DFT results

crystal, space group, functional, directionally averaged high-frequency permittivity
Sr2AlSbS5, Cmc21, r²SCAN, 6.06